Formula, Space group, Case, Method, Remark, Result
Ag2BaSe2SiTe2, Fmm2, "Cl replacing Se, 1 in 8", r2SCAN, doubtful, energy of substitution 0.3 eV
BrH4Sb, P4/nmm, -, rev-vdW-DF2, -, formation enthalpy 0.1 eV atom⁻¹
D022 InPd3, -, "Re replacing In, 1 in 8", r2SCAN, -, energy of substitution 3.0 eV
ordered Sc0.625Al0.375N, Pmmm, "C replacing N (site 5 of 5), 6.25% C", r2SCAN, -, calculated maximum bandgap in the neighbourhood of the Fermi energy 0.515 eV; calculated ε(lowest unoccupied) − ε(highest occupied) 0.000 eV
B4PAsSb2, I-42m, "neutral B vacancy, 32-atom cell, from the pure elements", HSE06, doubtful: it includes the strain energy of another functional's geometry, defect formation enthalpy ΔHf 1.8 eV
(101)-oriented Ga2MgTe4 surface, I-42m, 10.7 Å film, HSE06, -, E_vac − E_VBM 5.9 eV
Pb2CdTe3, P-3m1, "(10-10) surface, 11.6 Å film", optB88-vdW, doubtful: it includes the strain energy of another functional's geometry, surface formation energy 0.5 J/m^2
cation-ordered rock-salt trilithium niobate, -, "Au replacing Nb, 1 in 4", PBEsol, -, energy of substitution 10.5 eV